Computed values

tetragonal FeCaSrGeO6 (#119) was studied in WC, where its density of states within about 0.4 eV of the Fermi level equals 0.314 states/eV per atom, its spin polarisation near the Fermi level equals -23.04 % and its largest spin moment on one atom equals 2.878 μB.
Rh5Co (P4/mmm) was studied in DFT-PBEsol, where its density of states within about 0.4 eV of the Fermi level equals 1.392 states/eV per atom and its largest spin moment on one atom equals 1.597 μB.
Within DFT-PBEsol, ZrTi2PdNi3P4 (Pm) is found to have a density of states within about 0.4 eV of the Fermi level of 0.443 states/eV per atom.
monoclinic ordered YAuSi0.25Ge0.75 (#8) was studied in DFT-r2SCAN, where its density of states within about 0.4 eV of the Fermi level equals 0.400 states/eV per atom.
tetragonal La326 (La3Ni2O6) (#139) was studied in AM05, where its density of states within about 0.4 eV of the Fermi level equals 0.664 states/eV per atom.
Within TASK, monoclinic In2GaAs3 (indium gallium arsenide) (#12) ((001) biaxial strain, ε_∥ = +2%, ε_⊥ = 0) is found to have a density of states within about 0.4 eV of the Fermi level of 0.273 states/eV per atom.
Within HSE06+D3(BJ), hexagonal niobium disulfide (NbS2) (#194) ([11-20] axis strained uniaxially by -3%) is found to have a density of states within about 0.4 eV of the Fermi level of 0.446 states/eV per atom, an energy relative to the unstrained cell of 10.00 meV/atom and a uniaxial stress, positive in tension of -6.336 GPa.
Within DFT-r2SCAN, trigonal AlBNP (#156) is found to have a density of states within about 0.4 eV of the Fermi level of 0.135 states/eV per atom.